Computed values

Compound, Space group, Theory, εs
Y2OS2, Ibam, r²SCAN, 17.7